* amorphous Ga-Zn oxide (Ga:Zn = 5:1), O atom (bonded to 3 Ga at 1.87 to 1.95 Å) (the lower in coupling of 2 such), defect-free, quenched sample 3: r2SCAN meta-GGA (remark: such values missed their lab check; a learned potential made the glass; the sign means little, as η is near 1) quadrupole coupling C_Q of ¹⁷O 4.65 MHz, field-gradient asymmetry η 0.97